Calculated properties

formula, symmetry, case, theory, DOS within ~0.2 eV of EF [states/eV per atom]
(1 1 0) PdNiGeSi surface, Pmm2, 4.7 Å film, PBEsol, 0.337